First-principles data

Pca2_1 HfO₂ (111) slab in vacuum (6 cation layers), polar axis c, with 1 × (OH⁻ added on the positive face and H⁺ added on the negative face), doped with 1 Ti for Hf per 45 Å² cell, dopants in the outermost cation layer at the polarization's negative face / LDA on r2SCAN+rVV10 geometries (remark: not checked against measurements; sensitive to the arrangement of H) / change in E_vac(positive polar face) − E_vac(negative polar face) due to doping: -0.10 eV
t-Hf₀.₅Zr₀.₅O₂ (101) slab in vacuum (P42/nmc, 6 cation layers), indexed on a 3.6 × 3.6 × 5.2 Å cell, Hf and Zr in alternate planes, with 2 H2O taken up on each face, doped with 2 N for O and 1 O vacancy per 45 Å² cell, dopants in the second cation layer at the face with the higher vacuum level before doping / r2SCAN+rVV10 (remark: not checked against measurements; includes a lasting rearrangement of the host; sensitive to the arrangement of H) / doping-induced shift in the vacuum-level offset (high-E_vac side minus low-E_vac side, as assigned before doping): -1.10 eV
Pca2_1 Hf₀.₅Zr₀.₅O₂ (111) slab in vacuum (6 cation layers), polar axis c, Hf and Zr in alternate planes, with 1 × (OH⁻ added on the positive face and H⁺ added on the negative face), doped with 2 Y for Hf and 1 O vacancy per 45 Å² cell, dopants in the outermost cation layer at the polarization's negative face / r2SCAN on r2SCAN+rVV10 geometries (remark: not checked against measurements; includes a lasting rearrangement of the host; sensitive to the arrangement of H) / change in E_vac(positive polar face) − E_vac(negative polar face) due to doping: 0.92 eV
a free-standing (001) film of 6 cation layers cut from polar orthorhombic (Pca21) Hf0.5Zr0.5O2, polar axis c, Hf and Zr in alternate planes, 1×2 cell, with 2 × (OH⁻ added on the positive face and H⁺ added on the negative face), doped with 2 Dy for Hf and 1 O vacancy per 53 Å² cell, dopants in the middle layers / LDA on r2SCAN+rVV10 geometries (remark: not checked against measurements; includes the doped film's leaving its phase; includes a move of the O vacancy to the surface; sensitive to the arrangement of H; its sign can depend on which middle layer the dopants took) / change in E_vac(positive polar face) − E_vac(negative polar face) due to doping: -2.73 eV